Computed values

Q: What does DFT (PBEsol) give for TiWMoCo5 [Amm2]?
A: The incompressibility is 258 GPa.

Q: What does SevenNet-l3i5 (machine-learned potential) give for Fe6InSi [R-3m]?
A: The incompressibility is 160 GPa.

Q: What does rev-vdW-DF2 give for Sc₂Se₃ [Pnma, no. 62]?
A: The incompressibility is 78 GPa.

Task: estimate the DFT (PBEsol) result for InCuPdTi [F4̄3m, no. 216].
Answer: incompressibility 150 GPa

Task: estimate the PET-OMAD-S (machine-learned potential) result for Pb₆SnSi [Amm2, no. 38].
Answer: incompressibility 37 GPa

Q: What does DFT (PBEsol) give for BiOF [R3̄m, no. 166] (on the lattice of HoOF)?
A: The incompressibility is 237 GPa.

Q: What does MACE-MPA-0 (machine-learned potential) give for MnWVGe [F4̄3m, no. 216] (remark: not the ground state)?
A: The incompressibility is 150 GPa.

Q: What does DFT (PBEsol) give for Mo2CoNi2Si4 [P3m1]?
A: The incompressibility is 192 GPa.